Simulation summary

rhombohedral MgCu$_2$Zn$_4$(10$\bar{1}$1) (R$\bar{3}$m), slab thickness = 10.8 Å / GGA-PBEsol (remark: doubtful: the cells may differ in a second way, such as a distortion that only some of them made, so their differences needn't come from the stated change) / density of states within about 0.2 eV of the Fermi energy: 0.301 states/eV per atom
hexagonal TiTaAlC (P$\bar{6}$m2), neutral Ne at an interstitial site, supercell of 32 atoms / r2SCAN meta-GGA / largest displacement of a host atom: 0.301 Å
rhombohedral RuRh$_2$Pd(11$\bar{2}$0) (R$\bar{3}$m), slab thickness = 8.0 Å / GGA-PBEsol / surface energy γ: 2.7 J/m²
monoclinic Ti$_4$C$_2$O(001) (C2/m), slab thickness = 4.6 Å / GGA-PBEsol / WF: 4.6 eV
chalcopyrite silver indium sulfide (I$\bar{4}$2d), vanadium incorporated on the In sublattice, 1 out of 10 / r2SCAN meta-GGA / total magnetization of the cell: 2 μB / highest spin moment of any atom: 1.750 μB
Mo3S5Te (Cm), sheet, 2 layers / r2SCAN+D3(BJ) / cleavage energy E$_{cl}$: 0.5 J/m²
Al4InAs2Sb3 (Cm) / GGA-PBEsol / volume per atom: 28 Å³ per atom
rhombohedral Mo$_2$Ru$_5$ (R$\bar{3}$m), Au incorporated on the Ru sublattice (site 3 of 3), doped with 20% gold / LAK / density of states within about 0.4 eV of the Fermi energy: 0.894 states/eV per atom
CaAgAl6 (P4/mmm), Ge substituting for Al (4-fold site), 1 in 24 / GGA-PBEsol / ΔE$_{sub}$: 0.3 eV
orthorhombic KO$_2$Cl (Cmcm), Se incorporated on the Cl sublattice, 1 out of 8 / r2SCAN+D3(BJ)-ATM (remark: doubtful: the result may have an error that comes from the set-up or the analysis) / highest spin moment of any atom: 0.181 μB
orthorhombic NbMo$_4$ (Fmmm) / N12 / density of states within about 0.2 eV of the Fermi energy: 0.576 states/eV per atom
LaGa6Al (P4/mmm), Sn substituting for Ga (next to 2 Al and 3 Ga), 1 in 24 / GGA-PBEsol / ΔE$_{sub}$: 0.5 eV
monoclinic RbBeCl$_3$ (C2/m), F incorporated on the Cl sublattice (4-fold site), 1 out of 18 / r2SCAN meta-GGA / ΔE$_{sub}$: -2.1 eV
TiTaZnC, film, in (11$\bar{2}$0) orientation,, approximately 9 Å thick, indexed in the ordered unit cell, with Hf on the outermost Ti sites / HSE06 hybrid DFT / calculated band-gap energy: 0.0 eV
RbAuTe (P63/mmc), (11-20) surface, 9.4 Å film / r2SCAN meta-GGA / electron affinity (EA): 2.3 eV
orthorhombic Pb$_2$CdS$_3$(001) (Immm), slab thickness = 18.2 Å / DFT-LDA (remark: doubtful: it includes the strain energy of another functional's geometry) / surface energy γ: 0.5 J/m²